{"compound": "tetragonal ScPt4AgGe", "space_group": "P4/mmm, No. 123", "system": "no spin", "method": "r2SCAN", "ΔHf [eV per atom]": -0.7}
{"compound": "tetragonal CeRuTl", "space_group": "P4/nmm, No. 129", "method": "r2SCAN", "ΔHf [eV per atom]": -0.4}
{"compound": "monoclinic K4Nb4V2O17", "space_group": "Cm, No. 8", "method": "r2SCAN", "ΔHf [eV per atom]": -2.7}
{"compound": "orthorhombic CeRhCu", "space_group": "Pnma, No. 62", "method": "r2SCAN", "ΔHf [eV per atom]": -0.5}
{"compound": "monoclinic Lu2Be2O5", "space_group": "C2/c, No. 15", "method": "HSE06", "ΔHf [eV per atom]": -3.2}
{"compound": "orthorhombic uranyl bromide (UO2Br2)", "space_group": "Pnma, No. 62", "method": "r2SCAN", "ΔHf [eV per atom]": -2.4, "measured": "UO2Br2 (phase not stated): formation enthalpy -276.6 kcal/mol (298 K)"}
{"compound": "monoclinic europium disilicate (Eu2Si2O7)", "space_group": "C2/m, No. 12", "method": "r2SCAN", "ΔHf [eV per atom]": -3.1}
{"compound": "tetragonal KSrRuO4", "space_group": "P4/nmm, No. 129", "method": "r2SCAN", "ΔHf [eV per atom]": -1.9}
{"compound": "rhombohedral sodium iodate (NaIO3)", "space_group": "R3m, No. 160", "method": "r²SCAN+rVV10", "ΔHf [eV per atom]": -0.9, "measured": "NaIO3 (Pnma): formation enthalpy -482 kJ/mol, or -0.999 eV/atom (298 K)"}
{"compound": "rhombohedral CsHg2I5", "space_group": "R3, No. 146", "method": "r²SCAN+rVV10", "ΔHf [eV per atom]": -0.7}
{"compound": "trigonal KLi2NbO4", "space_group": "P3_121, No. 152", "method": "r²SCANh", "ΔHf [eV per atom]": -2.5}
{"compound": "trigonal CaAl2Si2", "space_group": "P-3m1, No. 164", "method": "PBE", "ΔHf [eV per atom]": -0.3}
{"compound": "rhombohedral CaNi2Sn", "space_group": "R-3m, No. 166", "method": "r2SCAN", "ΔHf [eV per atom]": -0.3}
{"compound": "tetragonal Ac2NiMnO6", "space_group": "P4/mmm, No. 123", "method": "r²SCAN+U", "ΔHf [eV per atom]": -2.8}
{"compound": "cubic HfFe5", "space_group": "F-43m, No. 216", "method": "r2SCAN", "ΔHf [eV per atom]": -0.1}
{"compound": "orthorhombic MgCd", "space_group": "Pmmn, No. 59", "system": "no spin", "method": "r2SCAN", "ΔHf [eV per atom]": -0.1, "measured": "MgCd (B19, Pmma): formation enthalpy -16 kJ/mol"}
{"compound": "Cs5CoCl4F4", "space_group": "Pm", "method": "r2SCAN", "ΔHf [eV per atom]": -2.3}
{"compound": "Rb3P", "space_group": "P63/mmc", "method": "r2SCAN", "ΔHf [eV per atom]": -0.3}
{"compound": "hexagonal WOs3", "space_group": "P6_3/mmc, No. 194", "system": "no spin", "method": "PBE", "ΔHf [eV per atom]": -0.1}
{"compound": "tetragonal SnGe2O6", "space_group": "P4_2/mnm, No. 136", "method": "PBEsol", "ΔHf [eV per atom]": -1.7}
{"compound": "orthorhombic CsAuTe", "space_group": "Cmcm, No. 63", "method": "r2SCAN", "ΔHf [eV per atom]": -0.8}
{"compound": "hexagonal WSi4ON6", "space_group": "P-6m2, No. 187", "method": "r²SCAN+rVV10", "ΔHf [eV per atom]": -1.4}
{"compound": "tetragonal BaCoGe2O6", "space_group": "I4/m, No. 87", "method": "r²SCAN+U", "ΔHf [eV per atom]": -2.1}
{"compound": "hexagonal Ba3CoN3", "space_group": "P6_3/m, No. 176", "method": "PBEsol", "ΔHf [eV per atom]": -0.6}